First-principles data

Task: estimate the r2SCAN result for orthorhombic Zn$_{2}$PtMn (space group Pmmn).
Answer: volume 14.2 Å³/atom

Q: What does r2SCAN give for orthorhombic Ga$_{3}$Hf$_{2}$Sc (space group Imm2)?
A: The volume is 18.8 Å³/atom.

Task: estimate the r2SCAN result for tetragonal Al$_{5}$Mn$_{3}$ (space group I4/mmm).
Answer: volume 14.2 Å³/atom

Task: estimate the r2SCAN result for monoclinic Ga$_{5}$P$_{3}$Te$_{3}$ (space group Cm).
Answer: volume 24.9 Å³/atom